HISS gives molecular O2 at an interstitial site in a-InGaZnO4 (relative to O2 gas with EF at the conduction band minimum, for a void-adjacent site whose q = 0 configuration is triplet O2 with neither O metal-bound) (remark: a learned potential made the glass; not checked against measurements, and a related check on crystals missed; without dispersion; one site in one model) a formation energy (charge 0) of 1.12 eV, a formation energy (charge -1) of -0.49 eV and a formation energy (charge -2) of -1.14 eV. HSE06 gives the N_O defect in a-In-Zn-O (In/Zn = 1/1) (Fermi level at the conduction band edge, reference states ½N2 and ½O2, oxygen site with original nearest neighbors Zn (1.97 Å) and In (2.17, 2.17, 2.22 Å)) (remark: a learned potential made the glass; not checked against measurements, and a related check on crystals missed; a single hole may be bound too weakly; one site in one model) a formation energy (charge 0) of 5.09 eV. r2SCAN+rVV10//rev-vdW-DF2 gives adsorbed O atom on Mo(321) (remark: the same calculation in rev-vdW-DF2 missed its lab check) a formation energy (against H2O(g) and H2(g)) of -1.94 eV. RPBE//rev-vdW-DF2 gives Ir(CH3C(O)CHC(CH2)O)(CO)2 adsorbed on Si-terminated IrSi(011) (axes b < a < c) (remark: the same calculation in rev-vdW-DF2 missed its lab check; a bond is so stretched that an adsorbate may be little more than its pieces) a formation energy (against Ir(s), CH4(g), H2O(g) and H2(g)) of 9.51 eV. rev-vdW-DF2 predicts that cyclo[C(CH)CCHCHCH](ads) on Al3Sc(111), Al/Sc-terminated (remark: this method missed its lab check) has a formation energy (against CH4(g) and H2(g)) of 6.39 eV. optB88-vdW//rev-vdW-DF2 gives the Al/Ni-terminated NiAl(110) surface with adsorbed Ni(CH3C(O)CC(CH3)O) (remark: the same calculation in rev-vdW-DF2 missed its lab check) a formation energy (against Ni(s), CH4(g), H2O(g) and H2(g)) of 4.76 eV. optB88-vdW//rev-vdW-DF2 predicts that CH3CH2C(O)CHCHCHCH adsorbed on Rh(111) (remark: the same calculation in rev-vdW-DF2 missed its lab check) has a formation energy (against CH4(g), H2O(g) and H2(g)) of 5.41 eV. r2SCAN+rVV10//rev-vdW-DF2 predicts that Ir(PF3)4 adsorbed on Al/Ir-terminated IrAl(110) (remark: the same calculation in rev-vdW-DF2 missed its lab check; some starts fell apart, so it may be short-lived) has a formation energy (against Ir(s), HF(g), PH3(g) and H2(g)) of -10.16 eV. r2SCAN+rVV10//rev-vdW-DF2 gives atomic O on O-precovered Ru(0001) (10.1 O/nm²) (supercell area of 1.59 nm²) (remark: the same calculation in rev-vdW-DF2 missed its lab check on clean surfaces) a formation energy (against H2O(g) and H2(g)) of 0.10 eV. HSE06 gives an interstitially incorporated O2 molecule in amorphous indium-gallium oxide (In:Ga molar ratio of 1:1) (relative to O2 gas with EF at the conduction band minimum, for a void-adjacent site whose q = 0 configuration is triplet O2 with neither O metal-bound) (remark: a learned potential made the glass; not checked against measurements, and a related check on crystals missed; without dispersion; one site in one model) a formation energy (charge 0) of 0.76 eV and a formation energy (charge -1) of 0.48 eV. r2SCAN predicts that oxygen interstitial (O_i) in a-In-Ga-Zn-O with In:Ga:Zn = 2:1:1 (at a site where it rests at charge 0 as a peroxide ion, with O bonded to In at 2.25 Å, In at 2.30 Å, In at 2.63 Å, and O bonded to In at 2.18 Å, In at 2.29 Å, In at 2.30 Å, Fermi level at the conduction band minimum, against ½O2) (remark: a learned potential made the glass; not checked against measurements, and a related check on crystals missed; a single hole may be bound too weakly; one site in one model; includes a lasting rearrangement of the glass) has a formation energy (charge -1) of 0.11 eV. optB88-vdW//rev-vdW-DF2 gives AlH3Br adsorbed on W(110) (remark: the same calculation in rev-vdW-DF2 missed its lab check) a formation energy (against Al(s), HBr(g) and H2(g)) of -4.16 eV. HISS gives interstitially incorporated C close to where the SiO2 film meets the 4H-SiC(11-20) substrate (0.9 Å into the amorphous SiO2 from interface 1, bonded to 1 C + 2 Si at charge +2, bonded to 1 C + 2 Si at charge -2, Fermi level at the VBM of 4H-SiC, against graphite) (remark: one site in one model; includes a wider rearrangement of the stack; the defect moves or rebonds away from this site; not checked against measurements) a formation energy (charge -1) of 7.12 eV. optB88-vdW//rev-vdW-DF2 predicts that TaCp(CO)2 adsorbed on N-terminated ε-TaN(10-11) (remark: the same calculation in rev-vdW-DF2 missed its lab check) has a formation energy (against Ta(s), CH4(g), H2O(g) and H2(g)) of 4.65 eV. r2SCAN+rVV10//rev-vdW-DF2 predicts that CH adsorbed on TiN(100) exposing both N and Ti atoms (remark: the same calculation in rev-vdW-DF2 missed its lab check) has a formation energy (against CH4(g) and H2(g)) of 2.51 eV. r2SCAN predicts that two H at a single O vacancy site in amorphous In Ga Zn oxide with In, Ga and Zn in the atomic ratio 1:4:1 (averaged over sites, EF = CBM, ½O2 and ½H2 references) (remark: a learned potential made the glass; not checked against measurements) has a formation energy (charge +2) of 3.35 eV and a formation energy (charge 0) of 4.12 eV. HISS predicts that the N_O defect in a-In-Zn-O (In/Zn = 2/1) (EF = EC, relative to ½N2 and ½O2, O site with In neighbors at 2.05, 2.10, 2.20 and 2.34 Å in the pristine host) (remark: a learned potential made the glass; not checked against measurements, and a related check on crystals missed; one site in one model) has a formation energy (charge +1) of 5.33 eV and a formation energy (charge -1) of 5.18 eV. HISS gives interstitial H in amorphous In-Ga-Zn oxide (In:Ga:Zn = 2:2:1) (mean over sites, Fermi level at the conduction band minimum, against ½H2) (remark: a learned potential made the glass; not checked against measurements) a formation energy (charge +1) of -0.36 eV and a formation energy (charge -1, counting only the hydride at -1) of 0.83 eV. RPBE//rev-vdW-DF2 predicts that SiH3 adsorbed on Si-terminated tetragonal MoSi2(112) (remark: the same calculation in rev-vdW-DF2 missed its lab check) has a formation energy (against SiH4(g) and H2(g)) of -0.51 eV. DD-PBE0 predicts that F on O's site in amorphous In-Ga-Zn oxide (In:Ga:Zn = 2:3:1) (at an O site originally bonded to Ga at 1.91 Å, Zn at 1.95 Å, Zn at 1.98 Å, In at 2.20 Å, Fermi level at the conduction band minimum, against ½F2 and ½O2) (remark: a learned potential made the glass; not checked against measurements; one site in one model; the ion has left its site, so it's more like an interstitial near a neutral vacancy) has a formation energy (charge -1) of 0.17 eV. RPBE//rev-vdW-DF2 gives Sc(cyclo[CCHCHCHCH])Cp adsorbed on Sc/Si-terminated ScSi(010) (axes c < a < b) (remark: the same calculation in rev-vdW-DF2 missed its lab check; the program warned about an electronic state) a formation energy (against Sc(s), CH4(g) and H2(g)) of 10.69 eV. rev-vdW-DF2 predicts that SiF adsorbed on Si-terminated C49-TiSi2(021) (axes a < c < b) (remark: this method missed its lab check) has a formation energy (against HF(g), SiH4(g) and H2(g)) of -1.79 eV. rev-vdW-DF2 gives the SiHN(C(CH3)(NCH3))(CH3) adsorbate on the Co(0001) slab (remark: this method missed its lab check) a formation energy (against CH4(g), NH3(g), SiH4(g) and H2(g)) of 2.20 eV. r2SCAN predicts that an O vacancy near the interface of amorphous Al2O3 on amorphous SiO2 (4.5 Å into the amorphous SiO2 from interface 2, at a site bonded to 2 Si, Fermi level at the VBM of amorphous Al2O3, against O2 molecules) (remark: one site in one model; not checked against measurements) has a formation energy (charge +1) of 3.54 eV and a formation energy (charge 0) of 5.75 eV. r2SCAN+rVV10//rev-vdW-DF2 gives Pt(111) with adsorbed C2H5 (remark: the same calculation in rev-vdW-DF2 missed its lab check) a formation energy (against CH4(g) and H2(g)) of 0.66 eV. RPBE//rev-vdW-DF2 predicts that atomic O adsorbed on Al-terminated RuAl(100) precovered with 16.7 O per nm² (supercell area of 1.07 nm²) (remark: the same calculation in rev-vdW-DF2 missed its lab check on clean surfaces; the surface itself rearranges; the layer rearranges into a lower form than its reference; the layer has a lower arrangement that the search missed) has a formation energy (against H2O(g) and H2(g)) of -2.58 eV and a change in adsorption energy from the clean surface (positive if weaker) of -1.75 eV. optB88-vdW//rev-vdW-DF2 predicts that CH3NH adsorbed on Ru/Si-terminated CsCl-type RuSi(110) (remark: the same calculation in rev-vdW-DF2 missed its lab check) has a formation energy (against CH4(g), NH3(g) and H2(g)) of 0.48 eV. HSE06 gives a self-trapped-hole peroxide center with net charge +2 in amorphous Ga-Zn mixed oxide ([Ga]:[Zn] = 1:5) (mean value for sites at the upper valence band edge, Fermi level at Ec, measured from the defect-free film) (remark: a learned potential made the glass; not checked against measurements, and a related check on crystals missed) a formation energy (charge +2) of 3.85 eV. HSE06 gives interstitial H near the interface of amorphous HfO2 on amorphous InGa3Zn2O8 (0.9 Å into the amorphous InGa3Zn2O8 from interface 2, bonded to 1 O at charge +1, bonded to 1 Hf + 2 Zn at charge -1, Fermi level at the VBM of amorphous InGa3Zn2O8, against H2 molecules) (remark: one site in one model; not checked against measurements) a formation energy (charge +1) of -3.03 eV and a formation energy (charge -1) of 4.03 eV. HISS predicts that an O vacancy near the interface of HfO2/SiO2 on Si(001) (2.2 Å into the amorphous SiO2 from interface 1, the upper (001) face of Si against SiO2, at a site bonded to 2 Si, Fermi level at the VBM of Si, against O2 molecules) (remark: one site in one model; not checked against measurements) has a formation energy (charge 0) of 5.90 eV. rev-vdW-DF2 predicts that Ir(cyclo[C(CHCH3)CHCHCHCH]) adsorbed on Ir(111) (remark: this method missed its lab check) has a formation energy (against Ir(s), CH4(g) and H2(g)) of 6.46 eV. optB88-vdW//rev-vdW-DF2 gives SiF2N(CH3)2 adsorbed on Si-terminated TaSi2(10-12) (remark: the same calculation in rev-vdW-DF2 missed its lab check) a formation energy (against CH4(g), NH3(g), SiH4(g), HF(g) and H2(g)) of -2.86 eV.